First-principles data

According to DFT-PBEsol, SrIn2SnO6 (R-3) (remark: doubtful) has a directional harmonic mean hole mass ⟨1/mh*⟩⁻¹ of 2.256 m_e.
At the DFT-PBEsol level, cubic SrVO₃ (+2.25% shear strain between [110] and [001]) shows an average DOS within approximately ±0.2 eV of the Fermi level of 0.322 states/eV per atom.